[r2SCAN] NaPF6 (Fm-3m), (110) surface: surface energy = 0.22 J/m2
[r2SCAN] ScZr3N4 (100) (Pm-3m, cubic): surface energy = 1.54 J/m2
[r2SCAN] K3AlO3 (110) (C2/m, monoclinic): surface energy = 0.50 J/m2
[r2SCAN] Ni10ZnP3 (11-20) (P-3m1, trigonal), spin polarisation off: surface energy = 1.86 J/m2
[r2SCAN] LiCuIn2Se4 (101) (I-4, tetragonal): surface energy = 0.43 J/m2
[r2SCAN] Nd2Fe15Al2 (10-11) (R-3m, rhombohedral): surface energy = 1.74 J/m2
[r2SCAN+rVV10] Sr3Ga2O6 (100) (I4/mmm, tetragonal): surface energy = 1.15 J/m2
[r2SCAN] Mn5Al (131) (Cmmm, orthorhombic): surface energy = 1.62 J/m2
[r2SCAN] C14 TbMg2 (10-11): surface energy = 0.99 J/m2
[r2SCAN] beta-zinc diphosphide (10-1): surface energy = 0.77 J/m2
[r2SCAN] Ti8O13 (C2/m), (001) surface: surface energy = 0.89 J/m2
[r2SCAN] La12Ni6Zn (Im-3), (111) surface, no spin: surface energy = 0.85 J/m2